DFT results

Compound  System  Theory  Remark  Minimum vacancy–aluminum separation after structural relaxation [angstrom]
parallel-plate capacitor of wurtzite-type AlN(0001) with both W(110) plates grounded  8 cation planes thick, bcc W strained to fit the film, abrupt single-domain model, polarized from bottom to top, with one N vacancy in the outermost layer at the top interface, one per 42 Å², neutral cell  r2SCAN+rVV10  not checked against measurements  1.86